Computed values

Within WC, HfZr2VS8 (C222) is found to have a calculated energy gap of 0.00 eV.